Computed values

* (001) face of monoclinic HfO2, reconstructed while bare and then modified by replacing O with 2 F at 8.5 per nm², recoil ejection of HfF5 from the surface, outward-normal kick to the whole HfF5 group incl. shared ligands, 1 Hf-O, 1 Hf-F and 5 F-Hf bonds to the surface, Hf 1.57 Å below the highest atom, 1.06 nm² cell, 0 K: r2SCAN Hf–O distance (bond to the surface, before recoil) 2.23 Å, Hf–F distance (bond to the surface, before recoil) 2.08 Å, mean length of its F-Hf bonds to the surface before the kick 2.17 Å, mean internal Hf-F bond length of the group before the kick 2.07 Å, initial net Bader charge of the group -0.79 e, q_Bader of the kicked Hf (before the kick) 2.79 e